Calculated properties

Calculations on cubic antiperovskite Ca₃BiN with Kwant, on bands from HSE06 with spin-orbit coupling yield a J_peak (forward tunnelling) of 4.7 log₁₀ of A/cm², a zero-bias specific tunnel resistance of -6.3 log₁₀ of Ω cm² and a reverse tunneling current at VR = 0.3 V of 6.3 log₁₀ of A/cm².